Within GGA-PBE, TaMoN2 [P-3m1] is found to have a formation energy of -0.67 eV per atom.

AlTaO4 [I41md] was studied in GGA-PBEsol, where its formation energy equals -2.99 eV per atom.

Within PBE+D3(BJ), Bi2PCl2I [Pmn21] is found to have a formation energy of -0.60 eV per atom.

Within PET-MAD-S 1.6 (machine-learned potential), HfTaMoNb2C5 [Imm2] is found to have a formation energy of -0.64 eV per atom.

Within r²SCAN, YGe2TaO8 [I-4] (remark: doubtful: it includes the strain energy of another functional's geometry) is found to have a formation energy of -2.62 eV per atom.

CuInSnGeO6 [R3] was studied in MACE-MPA-0 (machine-learned potential), where its formation energy equals -1.47 eV per atom.

AuInSn [I4mm] was studied in PET-MAD-S 1.6 (machine-learned potential), where its formation energy equals -0.01 eV per atom.

Ti2RuAl3 [I-4m2] was studied in GGA-PBEsol, where its formation energy equals -0.47 eV per atom.

Within GGA-PBE, CuPt-ordered In0.5Ga0.5Sb (remark: doubtful: it includes the strain energy of another functional's geometry) is found to have a formation energy of -0.11 eV per atom.

Within SevenNet-0 (machine-learned potential), HfTi2N3 [R32] is found to have a formation energy of -1.54 eV per atom.

Within GGA-PBE, a freestanding sheet of RuPd4AlI2 [I4/mmm] (1L) (remark: doubtful: it includes the strain energy of another functional's geometry) is found to have a formation energy of -0.31 eV per atom.

ordered SnS1.5Te0.25Se0.25 [R3m] was studied in r2SCAN+rVV10 (remark: doubtful: it includes the strain energy of another functional's geometry), where its formation energy equals -0.49 eV per atom.